{"compound": "isolated neutral H–N atom pair", "system": "lowest electronic state found, positive if the N end is positive", "method": "scalar-relativistic r²SCAN", "dipole moment at a separation of 0.05 Å [D]": -0.07, "dipole moment at a separation of 0.07 Å [D]": -0.14, "dipole moment at a separation of 0.1 Å [D]": -0.31, "dipole moment at a separation of 0.125 Å [D]": -0.46, "dipole moment at a separation of 0.15 Å [D]": -0.62, "dipole moment at a separation of 0.2 Å [D]": -0.91}
{"compound": "gaseous Ni(CO)3(NH3)", "method": "PBE0-D3(BJ)", "magnitude of the dipole moment [D]": 4.99, "highest occupied molecular orbital (HOMO) energy [eV]": -6.59, "computed ε_LUMO − ε_HOMO [eV]": 5.24, "E_ZPE [kJ/mol]": 164.5, "standard entropy S° at 298 K [J/(mol K)]": 413, "harmonic frequency of the strongest IR band [cm⁻¹]": 2094}
{"compound": "isolated neutral Ca–Y atom pair", "system": "lowest electronic state found, positive if the Y end is positive", "method": "scalar-relativistic r²SCAN", "dipole moment at a separation of 0.6 Å [D]": 1.44, "dipole moment at a separation of 0.7 Å [D]": 1.32, "dipole moment at a separation of 0.8 Å [D]": 1.35, "dipole moment at a separation of 0.9 Å [D]": 1.29, "dipole moment at a separation of 1 Å [D]": 0.72, "dipole moment at a separation of 1.1 Å [D]": 0.08}
{"compound": "gaseous AsOF", "system": "name: fluorooxoarsenic", "method": "ωB97M-V without VV10//ωB97X-D3(BJ)", "magnitude of the dipole moment [D]": 3.15}